Computed values

According to r2SCAN, the rhombohedral K₈Na₃Tl₁₃ (101̄1) surface in R3̄m, #166 (terminated by a half layer of Na over 2 K) has an E_vac − E_F of 2.02 eV.

At the r²SCAN with HSE06 band edges level, Tm replacing Al (TmAl) in theta-alumina in C2/m, #12 (Wyckoff position 4i (0.34, 0, 0.18), at the chemical potential limit that most favours the defect) shows a formation energy with the Fermi level at midgap of 1.84 eV.

According to r2SCAN, the (11-1) surface of KLiYF5 in P21/c (ending in 2 F over K, from the bulk band edges) has an IP of 7.93 eV.

According to r²SCAN with HSE06 band edges, P replacing Si (PSi) in monoclinic Li₄Ca₂MgSi₂N₆ in C2/m, #12 (growth conditions most conducive to defect formation) (remark: further charges may be stable) has a formation energy with the Fermi level at midgap of 0.61 eV.

According to r2SCAN, the rhombohedral NaSr₃NbO₆ (112̄0) surface in R3̄c, #167 (terminated by 2 Sr over 2 O) has a surface formation energy of 0.98 J m-2.

At the r²SCAN with HSE06 band edges level, a Mg vacancy (VMg) in trigonal Sr₂MgH₆ in P3̄m1, #164 (Δμ from equilibrium with the host's decomposition products) (remark: further charges may be stable) shows an E_f(q = +2, E_F = E_VBM) of -0.58 eV, an E_f(q = +1, E_F = E_VBM) of 1.85 eV, an E_f(q = 0, E_F = E_VBM) of 2.46 eV and an E_f(q = -2, E_F = E_VBM) of 7.03 eV.

According to r²SCAN+rVV10, the monoclinic C₂H₄O₆P₂Sn₂ (010) surface in P2₁/c, #14 (terminated by O over O and Sn, from the bulk band edges) has a conduction band minimum below the vacuum level of 1.54 eV.

At the HSE06 level, the tetragonal La₂NiO₄ (101) surface in I4/mmm, #139 (terminated by NiO over O, from the bulk band edges) shows an IP of 5.03 eV.